Calculated properties

Task: estimate the PBEsol result for the (11-20) surface of trigonal KMgNiO6I (P312) (5.2 Å thick) (remark: doubtful: two programs disagree under PBEsol).
Answer: calculated band-gap energy 0.2 eV

Task: estimate the PBEsol result for the (1 1 0) surface of cubic MgIr2Si (Fm-3m) (8.4 Å thick).
Answer: calculated band-gap energy 0.0 eV